ordered Sn₀.₅Si₀.₅C [#186] | B3LYP | calculated smallest direct gap 3.863 eV
Y₄Bi₂NbSbSe₁₄ [#12] | SevenNet-0 (machine-learned potential) | formation energy -0.96 eV per atom
zinc-blende CdS | revPBE+D3(BJ) (remark: doubtful: it includes the strain energy of another functional's geometry) | energy relative to the P63mc structure 0.87 meV/atom
LuYTa₂O₈ [#3] | DFT (PBEsol) | volume 11.8 Å³ per atom
W₃PtS₈ [#187] | rev-vdW-DF2 | volume 18.2 Å³ per atom
zinc-blende BP [F-43m] | PET-OMAD-S (machine-learned potential) | bulk modulus 159 GPa; vs expt.: bulk modulus = 173 GPa
3C-SiC | HSE06@PBE | calculated band gap 2.25 eV; vs expt.: band gap = 2.2 eV (β (cubic, diamond-type))
InAgO [#67] | DFT (PBE) | density 6.429 g/cm³ | mean distance to the nearest neighbour 2.168 Å | lattice constant a 6.447 Å | lattice constant b 8.482 Å | mean distance from the Ag site to its 2 nearest neighbours 2.097 Å
CaCN₂ [#166], shear strain of +3% between the [0001] and [1-100] directions | PW91 | calculated band gap 3.62 eV
Al₂NP [#160], -1.2% biaxial strain parallel to (0001) | TPSS | energy relative to the unstrained cell 3.123 meV/atom | mean in-plane stress, positive in tension -2.633 GPa
Hf₂ZrGeSi₂N₈ [#5], uniaxial strain ∥ [010]: +2% | vdW-DF-cx (remark: doubtful: the differences between the cells may be largely numerical noise or rounding) | electron effective mass 0.65 electron masses
cubic perovskite SrHfO₃, pressure: 4 GPa | DFT (PBE) | lowest optical phonon at the zone centre (negative if imaginary) 30.30 cm⁻¹
HfZrCN [#1] | DFT (r2SCAN) (remark: doubtful: it includes the strain energy of another functional's geometry) | energy relative to the Pmm2 order -0.514 meV/atom
zinc-blende AlAs, -2% biaxial strain parallel to (001) | HSE06@PBE | calculated band gap 1.92 eV; vs expt.: unstrained AlAs (F-43m): band gap = 2.2 eV (298 K)
RuV₂WO₁₀ [#31], +3% biaxial strain parallel to (001) | DFT (r2SCAN) (remark: doubtful) | energy relative to the unstrained cell 11.68 meV/atom
Ga3Sb2PAs4 [R3m], on the lattice of Ga3Al2PAs4 | DFT (PBE) | mean distance to the nearest neighbour 2.471 Å | mean distance from the Sb site to its 4 nearest neighbours 2.738 Å
ScHF₂ [#123] | DFT (PBEsol) (remark: doubtful) | electron effective mass 1.92 electron masses
RhAl₃ [#166] | DFT (PBEsol) | volume 15.1 Å³ per atom
AlCu [#187] | DFT-LDA | formation energy -0.13 eV per atom; vs expt.: AlCu (C2/m): formation enthalpy = -9.8 kcal/mol (298 K)
Ba₂MgCl₄I₂ [#139], pressure: 1.5 GPa | DFT (PBE) | volume 36.6 Å³ per atom
Ru₅Ni [#164] | SevenNet-l3i5 (machine-learned potential) | shear modulus (Hill average) 78.59 GPa | Young's modulus (Hill average) 214.5 GPa | elastic constant C11 371.7 GPa | elastic constant C12 224.0 GPa | elastic constant C13 186.1 GPa | elastic constant C33 442.2 GPa
ordered TiSi₀.₅Ge₁.₅ [#5], uniaxial strain ∥ [001]: +0.5% | PET-MAD-S 1.6 (machine-learned potential) | volume 15.4 Å³ per atom
Ni2AgSn [Fm-3m], +2.4% biaxial strain in the (111) plane | revPBE (remark: doubtful: it includes the strain energy of another functional's geometry) | energy relative to the unstrained cell 4.547 meV/atom
InGa₅PAs₅ [#156] | DFT (PBE) | calculated band gap 0.00 eV
ZrSi₅N₈ [#6] | SevenNet-l3i5 (machine-learned potential) | volume 11.8 Å³ per atom
Cd₃Be₃S₅Se [#156], uniaxial strain ∥ [0001]: +2% | DFT-LDA | electron effective mass 0.20 electron masses
ZrGeO4 [Cmmm] | DFT (PBE) | electron effective mass 0.32 electron masses
marcasite FeS₂, -1% biaxial strain parallel to (001) | hybrid DFT (HSE06) | calculated smallest direct gap 2.713 eV
Al4Te2SeS [P3m1], -3% biaxial strain in the (0001) plane | r2SCAN+D4 | volume 26.2 Å³ per atom
Hf₂ZrS₃Se₃, 2D form | SCAN | electron affinity 5.08 eV
GeO₂ [#96] | DFT (PBEsol) | density 3.898 g/cm³ | mean distance to the nearest neighbour 1.753 Å | lattice constant a 4.981 Å | lattice constant c 7.185 Å | mean distance from the Ge site to its 4 nearest neighbours 1.754 Å; vs expt.: a = 4.99, c = 7.06 Å (α-cristobalite type); GeO2 (tetragonal, P42/mnm): density = 6.24 g/cm³
K5NaSe3 [P-62m] | DFT (r2SCAN) (remark: doubtful: it includes the strain energy of another functional's geometry) | formation energy -1.12 eV per atom